Calculations on ZrMoN2 (P-6m2) with MACE-MPA-0 (machine-learned potential) yield a lowest zone-center optical phonon frequency (negative if imaginary) of 56.09 cm⁻¹. Calculations on CuBi (P63/mmc) (+3.6% uniaxial strain along [1-100], other dimensions held) with DFT (PBEsol) yield a lowest zone-center optical phonon frequency (negative if imaginary) of 50.38 cm⁻¹.